DFT results

[r²SCAN+rVV10] wurtzite ZnO with Ca on 8.33% of the cation sites, (0001) film at +1% biaxial strain, one quasi-random Zn44Ca4O48 cell, single domain (remark: not checked against measurements): elastic constant C11 = 197 GPa, elastic constant C12 = 126 GPa, elastic constant C13 = 110 GPa, elastic constant C33 = 167 GPa, elastic constant C44 = 38 GPa
[ωB97M-V//ωB97X-D3(BJ)] gas-phase electron-impact dissociative ionization Ru(OAc) + e⁻ → OAc⁺ (rearranged) + Ru + 2e⁻ (remark: not checked against measurements; an atom's spin-orbit lowering may be too small): thermochemical threshold energy at 0 K = 11.53 eV
[a collision-limit estimate on ωB97M-V//PBE0-D3(BJ)] gas-phase reaction SiH2(PMe3) → SiH2 + PMe3 (remark: not checked against measurements): log10 of an upper bound on the high-pressure rate constant in s⁻¹ (200 °C) = -0.1, log10 of an upper bound on the high-pressure rate constant in s⁻¹ (300 °C) = 2.9, log10 of an upper bound on the high-pressure rate constant in s⁻¹ (400 °C) = 5.0
[scalar-relativistic MP2] free pair of neutral boron and nitrogen atoms, lowest state found, E(AB) − E(A) − E(B) (remark: not checked against measurements): interaction energy (0.3 Å apart) = 376.8 eV, interaction energy (0.35 Å apart) = 262.9 eV, interaction energy (0.4 Å apart) = 191.2 eV, interaction energy (0.45 Å apart) = 143.9 eV, interaction energy (0.5 Å apart) = 111.0 eV, interaction energy (0.6 Å apart) = 66.66 eV
[r²SCAN] quartz (SiO2) (P3221, trigonal), H interstitial defect neighboring B replacing Si, charge 0, C1 symmetry, local vibrational mode: the 2nd highest of 7 (remark: its lab check passed, but had no case like this): isotope shift of the harmonic wavenumber (¹⁰B in place of ¹¹B at the defect's B) = 37.1 cm-1, isotope shift of the harmonic wavenumber (¹⁸O in place of ¹⁶O at an O 1.37 Å from the defect's B) = -12.1 cm-1
[LAK on r²SCAN geometries] P42/mnm SnO2 containing 8.6×10²⁰ Zr atoms/cm³ in place of 3.12% of the Sn atoms, neutral dopants on a regular lattice, r2SCAN cell of the dopant-free crystal, SOC off (remark: not checked against measurements): band velocity relative to the undoped band's (corrected for the array's band folding, conduction band, at the level that one electron per dopant would reach) = 0.98, spectral weight kept by the unfolded band (conduction band, at the level that one electron per dopant would reach) = 96 %, share of the band on Zr (conduction band, at the level that one electron per dopant would reach) = 0.2 %, share of the band on the replaced atom before doping (conduction band, at the level that one electron per dopant would reach) = 1.8 %
[HSE06 ΔSCF on r²SCAN geometries] amorphous In-Ga oxide (In:Ga = 1:5), O atom (of those within 4 Å) whose 1s level changes most at an O vacancy (charge +2) (remark: not checked against measurements; a learned potential made the glass; some sites aren't minima in HSE06; some sites include a lasting rearrangement of the glass): scatter (1σ) of the core-level O 1s binding-energy shift (over 8 sites) = 0.73 eV
[HSE06 on r²SCAN geometries] amorphous Ga-Zn oxide (Ga:Zn = 1:1), O atom (bonded to 1 Ga and 2 Zn; to 2 Ga and 1 Zn without the defect; 1.51 Å from the defect) at interstitial H (charge -1; as a hydroxyl; nearest metals Ga at 2.2 Å, Ga at 2.4 Å, Zn at 2.4 Å, Zn at 2.6 Å and Zn at 2.7 Å) (remark: such values missed their lab check; a learned potential made the glass; metals trap two of the electrons, and in HSE06 such forms are almost never as stable as charge +1; includes a lasting rearrangement of the glass): quadrupole coupling C_Q of ¹⁷O = -3.06 MHz
[ωB97M-V//ωB97X-D3(BJ)] gaseous Sc(NH2), name: amidoscandium: change in the anion's energy on relaxing from the neutral's geometry = -0.12 eV
[RPBE//rev-vdW-DF2] Mo(PF3)(a) → Mo(a) + PF3(a) on the Mo3Si(110) surface terminated by Si (remark: no saddle was found on the path): energy of the proposed path's top above the adsorbed reactant = 1.02 eV
[PBEsol + non-self-consistent spin-orbit coupling on rescaled r²SCAN geometries] Rh (Fm-3m, cubic), substrate-free layer, 1.1 nm thick, parallel to the (111) plane, d = 5 ML, current parallel to [10-1], T = 300 K (remark: not checked against measurements; functionals differ widely on its moments): ballistic conductance per width (Fermi level shifted by -0.2 eV) = 27.6 G₀/nm, ballistic conductance per width (Fermi level shifted by -0.1 eV) = 26.5 G₀/nm, ballistic conductance per width (Fermi level shifted by +0.1 eV) = 25.4 G₀/nm, ballistic conductance per width (Fermi level shifted by +0.2 eV) = 24.9 G₀/nm
[r²SCAN+rVV10//rev-vdW-DF2] the reaction Ti(N(CH3)2)2(NH)* → Ti(N(CH3)2)(NH)* + N(CH3)2* on N/Ti-terminated TiN(100) (remark: this method puts whole depositions too far uphill): reaction energy (each species adsorbed separately) = 1.23 eV